Computed values

formula; case; functional; remark; result
Si-substituted GaAs (F-43m, 1.56% Si occupancy on the Ga site, 3.4×10²⁰ cm⁻³); periodic neutral impurities, r2SCAN lattice of the undoped host, spin-orbit coupling neglected; LAK on r²SCAN geometries; not checked against measurements; "Fermi level above the conduction band edge (undoped host with as many electrons in rigid bands) 0.479 eV; density of states at the Fermi level (undoped host with as many electrons in rigid bands) 2.5e+21 per eV per cm³"
Sn-substituted InAs (F-43m, 1.56% Sn occupancy on the In site, 2.8×10²⁰ cm⁻³); ordered neutral dopants, r2SCAN+rVV10 lattice parameters of the pristine host, spin-orbit coupling neglected; LAK on r²SCAN geometries; "not checked against measurements; the sampled k-points may miss some valleys"; Fermi level above the conduction band edge (undoped host with as many electrons in jellium) 1.072 eV
SiC (polytype 4H, P63mc) with 7.6×10²⁰ cm⁻³ of P impurities at 1.56% occupancy of the Si sublattice; periodically repeated neutral dopants, k site coordinated by 4 C, r2SCAN lattice constants of the pristine host, site symmetry 3m, no SOC; LAK on r²SCAN geometries; "not checked against measurements; another form is close in energy, and other methods may prefer it"; "Fermi level above the conduction band edge (undoped host with as many electrons in rigid bands) 0.284 eV; density of states at the Fermi level (undoped host with as many electrons in rigid bands) 5.8e+21 per eV per cm³"
c-Si (Fd-3m) at a substitutional Bi doping level of 7.7×10²⁰ cm⁻³ (atomic fraction 1.56%); periodic neutral impurities, r2SCAN lattice of the undoped host, spin-orbit coupling neglected; DFT-r2SCAN; not checked against measurements; Fermi level above the conduction band edge 0.221 eV